GeO2 on Ge(001), Ge atom (bonded to 4 Ge at 2.45 to 2.50 Å; 3.2 Å from the defect's centre; 2.0 Å into the Ge from the interface) at interstitial H (charge +1; 4.1 Å into the Ge from the interface) in a stack
functional: r2SCAN ΔSCF on HSE06 geometries
remark: atoms' shifts narrowly missed their lab check; one small model of the interface
core-level Ge 2p binding-energy shift (relative to the mean line inside the Ge without the defect): 0.30 eV

(101)-oriented alpha-cristobalite SiO2 with 4.9 Q3 Si-OH surface sites per nm², band of the bend of OH bonded to Si (mixed with the Si-O stretch of OH bonded to Si; motion of the slab's own bonds; 3 modes per cell) at the reacting site before the step O-H* + Hf(OMe)4 → O-Hf(OMe)3* + MeOH, 1.6 nm² cell
functional: rev-vdW-DF2
remark: not checked against measurements
infrared intensity (per cell, field normal to the surface): 40 km/mol

rutile GeO2 (P42/mnm), Mn on Ge's site, charge 0, spin 3/2, about D2h symmetry, nucleus: Mn with 6 O at 1.88 to 1.91 Å, part of the defect and with the most spin
functional: PBEsol on HSE06 geometries
remark: not checked against measurements
quadrupole coupling eQVzz/h of ⁵⁵Mn: -9.46 MHz

Zn impurity at the (21-31) twin boundary of hcp Ru, one solute atom per 0.93 nm²
functional: DFT (r2SCAN)
remark: only its sign was checked against measurements; the host has moments that may be an artifact
Rice-Wang change in the work of separation per solute atom (negative if embrittling) (solute at its most stable site on either fracture surface): -1.26 eV
change in the work of separation per area (solute at its most stable site on either fracture surface): -0.22 J/m²

a shorted capacitor of wurtzite AlN (0001) between W(110) electrodes, 8 cation planes thick, bcc W strained to fit the film, abrupt single-domain model, polarized from bottom to top, with one N vacancy in the outermost layer at the top interface, one per 42 Å², neutral cell, planes counted from the interface that the polarization points away from
functional: r2SCAN+rVV10
remark: not checked against measurements
density of states at the Fermi level in cation plane 7: 0.012 per eV per cation
density of states at the Fermi level in cation plane 8: 0.033 per eV per cation

the aqueous equilibrium [V(H2O)6]³⁺ + SO4²⁻ ⇌ [V(SO4)(H2O)5]⁺ + H2O, ligand, in any protonation state: sulfate
functional: LC-ωPBE-D3(BJ)/SMD//B3LYP-D4 with no outer waters
remark: the same calculation in ωB97M-V/SMD missed its lab check; the method's mean absolute error on like measurements is 10.4 log units
log10 of the binding constant at 25 °C: 18.6

pristine monoclinic HfO2(001), C atom (bonded to H and 2 C) of intact adsorbed hexafluoroacetylacetone (enol), coverage 0.95 per nm²
functional: r2SCAN on r2SCAN+rVV10 geometries
remark: the surface is metastable, as it has a lower form; at best metastable, as a reacted form is lower; a bond of the surface opens
Bader charge of C (ground state): -0.05 e
Bader charge of C (with the core hole, counting its charge): -1.22 e
adsorbate's gain of Bader electrons with the core hole (which overstates the charge transfer): 0.23

polar orthorhombic (Pca21) Hf0.5Zr0.5O2 with Na on 6.25% of the cation sites and compensating vacancies on 4.69% of the O sites, stress-free, one quasi-random Hf15Zr15Na2O61 cell, single domain, axis 1 the long one and 3 along the polarization as counted from fluorite
functional: hybrid DFT (HSE06)
remark: not checked against measurements
piezoelectric constant e33: -0.37 C/m²
piezoelectric constant e31: 0.76 C/m²
piezoelectric constant e32: -1.55 C/m²
piezoelectric constant e15: 0.32 C/m²
piezoelectric constant e24: 0.72 C/m²

bare Au(111), ordered monolayer of the alcohol C4H10O (R-OH → RO* + ½ H2, R = butyl), 4.58 molecules per nm², 1 per cell
functional: r2SCAN+rVV10 on rev-vdW-DF2 geometries
remark: this kind of calculation missed its lab check; such changes were mostly too negative; without the herringbone reconstruction
change in work function on coating: -0.78 eV

theta-Al2O3, Mg_Al-N_O pair, charge +1, spin 1/2, on the O site with 3 Al at a mean 1.83 Å and the Al site with 6 O at a mean 1.93 Å, about C1 symmetry, nucleus: O with 3 Al at 1.76 to 1.88 Å, 2.56 Å from the atom with the most spin
functional: hybrid DFT (HSE06)
isotropic ¹⁷O hyperfine coupling a: -8.00 MHz
axial ¹⁷O hyperfine coupling b (A∥ = a + 2b): -4.70 MHz
quadrupole coupling eQVzz/h of ¹⁷O: 2.98 MHz
field-gradient asymmetry η: 0.45
net spin on the atom (in its Voronoi cell): 0.025 electrons
net s spin on the atom (in its PAW sphere): 0.001 electrons

amorphous indium-zinc oxide (5:1 In:Zn), Zn atom (bonded to 4 O; 3.56 Å from the defect) at an O vacancy holding one H (charge +1; as H on metal; the missing O was bonded to 4 In; nearest metals In at 2.0 Å, In at 2.4 Å, In at 2.4 Å, In at 2.9 Å and In at 3.4 Å)
functional: LAK on r2SCAN geometries
remark: such values missed their lab check; a learned potential made the glass
quadrupole coupling C_Q of ⁶⁷Zn: 12.0 MHz

(V_O + H) near the interface of polar-oriented GaN with overlying SiO2, 1.4 Å into the amorphous SiO2 from interface 2, the N face, (000-1), of GaN against SiO2
functional: HISS
remark: one site in one model; the passivant doesn't stay bonded at the defect; not checked against measurements
binding energy (positive if bound) relative to a free H atom (charge +1 before and after): 4.08 eV
binding energy (positive if bound) relative to a free H atom (Fermi level at the CBM of GaN): 1.58 eV